First-principles data

| Compound | Symmetry | Method | Adsorption energy E_ads of CO calculated with the HSE06 hybrid functional [eV] |
|---|---|---|---|
| (100) W7Nb surface | P4/mmm | the study of adsorption in HSE06 (starting from r2SCAN's structures) | -2.471 |